Formula  Space group  Case  Method  Remark  Result
La₃NPBi(110) slab  No. 11  7.7 Å film  WC  doubtful: it includes the strain energy of another functional's geometry  surface formation energy 0.83 J/m2
ScSbO4  P21/c  -  GGA-PBEsol  -  K0 184 GPa